DFT results

| Compound | Theory | Remark | Density ρ of the insulating film [g cm⁻³] | Electronic contribution to the insulator's dielectric constant |
|---|---|---|---|---|
| a-Hf0.9P0.1O2.05–SiGe3 interface | r2SCAN | a learned potential made the glass; this method failed its lab check | 7.890 | 3.759 |